r2SCAN+rVV10 shifted to the HSE06 gap predicts that C3H6N2O [I41/a] has an onset of direct absorption at 1 per μm of 6.65 eV, a calculated onset above band gap of 0.09 eV, an onset of direct absorption at 10 per μm of 6.80 eV, a direct absorption at 589 nm of 0.00 per μm and an efficiency of an ideal solar cell 0.5 μm thick by direct absorption of 0.0 %.
r2SCAN gives FeMnGe [Pmmn] (remark: metallic, and in good metals electrons carry most of the heat) a bulk over shear modulus of 1.89, a longitudinal sound speed of 5.17 km/s, a transverse sound speed of 2.88 km/s, a mean sound speed of 3.21 km/s, a Debye temperature of 398 K and a minimum lattice thermal conductivity of 1.1 W/(m K).
r2SCAN+SOC gives C12H13N3O4S [P-1] a valence spin splitting of 0.00 meV, a valence spin splitting coefficient α of 0.00 eV Å, a conduction spin splitting of 0.00 meV and a conduction spin splitting coefficient α of 0.00 eV Å.
r2SCAN gives Ga2RhBa [Pmmn] a width of hyperbolic range of 0.19 eV and a mean interband ε2 from 800 to 2500 nm of 33.